Formula  Symmetry  Theory  Mass density [g cm⁻³]  Cohesive energy per atom [eV per atom]  D(E_F) [per eV per atom]
YbPdH3  Pm-3m, #221  r²SCAN  9.32  3.19  0.26